{"formula": "NaPt2Se3", "sg": "P63mc", "xc": "r²SCAN", "static permittivity": 14}
{"formula": "Ca2CrVO6", "sg": "P21/c", "xc": "r²SCAN+U and HSE06", "static permittivity": 41}
{"formula": "Sr2AgGaF8", "sg": "C2/m", "xc": "r²SCAN", "static permittivity": 8}
{"formula": "Ca3SbBO3", "sg": "P63/mmc", "xc": "r²SCAN", "static permittivity": 12}
{"formula": "Ba2MnS3", "sg": "Pnma", "xc": "r²SCAN+rVV10 and HSE06", "static permittivity": 11}
{"formula": "SrSn3Se4", "sg": "Pm", "xc": "r²SCAN and r²SCAN+rVV10", "static permittivity": 35}
{"formula": "InGaN2", "sg": "I-42d", "xc": "r²SCAN", "static permittivity": 12}
{"formula": "RhTaO4", "sg": "I41md", "xc": "r²SCAN", "static permittivity": 25}
{"formula": "MgZnSeS", "sg": "R3m", "xc": "r²SCAN", "static permittivity": 8}
{"formula": "Tl2HfSe3", "sg": "P21/m", "xc": "r²SCAN and r²SCAN+rVV10", "static permittivity": 26}
{"formula": "Zn2MnTa2O8", "sg": "C2/c", "xc": "r²SCAN+U and HSE06", "static permittivity": 18}
{"formula": "Ba2ScWO6", "sg": "R-3m", "xc": "r²SCAN+U and HSE06", "static permittivity": 30}
{"formula": "ScNbO4", "sg": "C2/m", "xc": "r²SCAN", "static permittivity": 22}
{"formula": "Lu15ScO24", "sg": "C2", "xc": "r²SCAN", "static permittivity": 13}
{"formula": "pyrite FeS2", "sg": "Pa-3", "xc": "r²SCAN", "static permittivity": 18, "measured": "static permittivity 26.31 (infrared reflectivity oscillator fit)"}
{"formula": "MgHfO3", "sg": "R-3", "xc": "r²SCAN", "static permittivity": 14}
{"formula": "SrCa2SbN", "sg": "P4/mmm", "xc": "r²SCAN", "static permittivity": 27}
{"formula": "BaZn2P2", "sg": "I4/mmm", "xc": "r²SCAN", "static permittivity": 30}
{"formula": "LiIn(CN2)2", "sg": "Pbcn", "xc": "r²SCAN", "static permittivity": 13}
{"formula": "Ca2VO3", "sg": "P-3m1", "xc": "r²SCAN+U and HSE06", "static permittivity": 11}
{"formula": "BaBi2Ga2O7", "sg": "C2", "xc": "r²SCAN", "static permittivity": 10}
{"formula": "Hg2Mn2SF6", "sg": "Fd-3m", "xc": "PBEsol+U", "remark": "has imaginary modes", "static permittivity": 24}
{"formula": "Zr3Pd4Bi2Sb2", "sg": "I-42m", "xc": "r²SCAN", "static permittivity": 22}
{"formula": "BiNi2FeO6", "sg": "R3", "xc": "r²SCAN+U and HSE06", "static permittivity": 15}
{"formula": "half-Heusler LaPdBi", "xc": "r²SCAN and r²SCAN+rVV10", "static permittivity": 21}
{"formula": "SrCaAuBi", "sg": "F-43m", "xc": "r²SCAN and r²SCAN+rVV10", "static permittivity": 40}
{"formula": "C2H3AgN4", "sg": "C2/c", "xc": "r²SCAN and r²SCAN+rVV10", "static permittivity": 4}
{"formula": "Na2ZnGeO4", "sg": "Pc", "xc": "r²SCAN", "static permittivity": 6}
{"formula": "Lu2O2(O2)", "sg": "C2/m", "xc": "r²SCAN", "static permittivity": 11}
{"formula": "InVSbO6", "sg": "C2/c", "xc": "r²SCAN+U and HSE06", "static permittivity": 18}
{"formula": "BaTiO3", "sg": "P21/m", "xc": "r²SCAN", "static permittivity": 13, "measured": "BaTiO3 (P4mm): static permittivity 1700 (ceramic, 298 K)"}
{"formula": "Sc7V9O24", "sg": "P1", "xc": "r²SCAN+U and HSE06", "static permittivity": 14}